Calculated properties

caesium dichlorobromide (CsBrCl2) (#166) / r2SCAN (remark: doubtful) / reciprocal of the direction-averaged inverse hole effective mass: 2.276 m_e
PbMgSeTe (#186) / r2SCAN / reciprocal of the direction-averaged inverse hole effective mass: 0.587 m_e